Computed values

[r2SCAN] Fe7TaSe16 (space group No. 148): cohesive energy = 3.61 eV/atom